DFT results

## MnSe (P-3m1)
rev-vdW-DF2 results
magnetic moment per atom: 0.00 μ_B/atom

## Ti5Ni3 (Im-3m)
GGA-PBEsol results
average volume per atom: 13.7 Å³/atom

## Ag5GaAs (P4/mmm)
OFR2 results
589 nm reflectivity: 59.78 %
real refractive index (589 nm): 1.711
absorption index k at 589 nm: 3.109
real refractive index (193 nm): 1.077
absorption index k at 193 nm: 1.599

## Mn3Si (Pm-3n), at 4 GPa
HSE results
magnetic moment per atom: 2.94 μ_B/atom

## Sn7STe6 (C2/m)
r²SCAN results
average volume per atom: 31.2 Å³/atom

## NbMo3C4 (Fmm2)
HSE results
DOS within ~0.2 eV of EF: 0.277 states/eV per atom

## WNbPt2 (Cmmm), on the lattice of WMoPt2
GGA-PBEsol results
B0: 332 GPa

## Ga3PAsSb (P3m1)
HSE results
calculated electronic band gap: 0.31 eV

## Mn2CoS2O4 (Cm)
r2SCAN+rVV10 results
DOS within ~0.2 eV of EF: 0.262 states/eV per atom
largest on-site spin moment: 2.738 Bohr magnetons

## ZrO2 (Pca2_1), +3% shear strain between [010] and [100]
mBJ results
remark: doubtful
conduction-band effective mass: 1.45 m_0

## FeCo3Ni2 (Amm2)
PET-OMat-S (machine-learned potential) results
ΔEf: 0.00 eV/atom

## FePt5 (C2/m), -2% biaxial strain in the (100) plane
PBEsol+DMFT results
largest persistent d-electron local moment in the paramagnet: 2.870 Bohr magnetons
highest instantaneous on-site magnetic moment of the d electrons: 3.019 Bohr magnetons

## Nb5In3 (Cmmm), on the lattice of Hf5In3
r2SCAN-L results
calculated electronic band gap: 0.00 eV

## fcc Sn
r²SCAN results
DOS within ~0.2 eV of EF: 0.503 states/eV per atom
mean magnitude of the group velocity on the Fermi surface: 15.73 10⁵ m/s

## MgTaPt2 (Fm-3m)
vdW-DF3-opt2 results
wavenumber of the lowest-lying optical phonon at the Brillouin zone centre (negative if imaginary): 33.57 cm^-1

## Hf4ZnGaN2 (P-6m2)
optB88-vdW results
average volume per atom: 15.5 Å³/atom

## Sn4GeSiC2 (Pm), +3% uniaxial strain along [100]
r²SCAN results
DOS within ~0.2 eV of EF: 0.204 states/eV per atom
elastic strain energy: 8.098 meV/atom
σ_uniaxial (tensile > 0): 3.818 GPa

## SnSi5 (Fmm2)
r²SCAN results
calculated minimum direct band gap: 0.306 eV

## ZrTi2Pd5 (I4/mmm)
r²SCAN results
calculated density: 9.258 g/cm³
avg. NN distance rNN: 2.711 Å
unit cell dimension a: 4.729 Å
c-axis lattice parameter: 23.07 Å

## InMgTiCl6 (P312)
vdW-DF-C09 results
remark: doubtful: it includes the strain energy of another functional's geometry
ΔEf: -1.80 eV/atom

## CoPtCu6 (P-6m2)
EAM (force field) results
B0: 145 GPa

## Sn2HfF8 (C2/m), +0.75% biaxial strain in the (001) plane
evGW0@r2SCAN results
calculated minimum direct band gap: 6.886 eV

## Cu4In4Se7S (Imm2), -3.6% uniaxial strain along [010]
HSE results
calculated electronic band gap: 0.70 eV

## Mn4CuC2As (P-6m2)
HISS results
remark: doubtful
average volume per atom: 13.3 Å³/atom

## RhCuAl3 (I4mm)
r²SCAN results
ΔEf: -0.53 eV/atom

## AgAuIn2Te4 (I-4)
PET-OMat-S+D3(BJ) (machine-learned potential) results
remark: without LO-TO splitting
highest phonon wavenumber at q = 0 (without LO–TO splitting): 164 cm^-1

## TiWMo2Co12 (P-6m2)
r²SCAN results
remark: doubtful: it includes the strain energy of another functional's geometry
ΔEf: 0.06 eV/atom

## WAsS5 (C2/c)
GGA-PBEsol results
ΔEf: -0.14 eV/atom

## C4Br4S3 (P-1), -0.75% biaxial strain in the (010) plane
r2SCAN+D3(BJ) results
average volume per atom: 22.7 Å³/atom

## NiAg4Al5 (P3m1)
TPSS results
remark: doubtful: it includes the strain energy of another functional's geometry
ΔEf: -0.10 eV/atom

## Ta7Cr (I4/mmm)
MACE-MPA-0 (machine-learned potential) results
remark: without LO-TO splitting
highest phonon wavenumber at q = 0 (without LO–TO splitting): 181 cm^-1

## SrNiP6 (C2/m)
PET-OMat-S (machine-learned potential) results
ΔEf: -0.37 eV/atom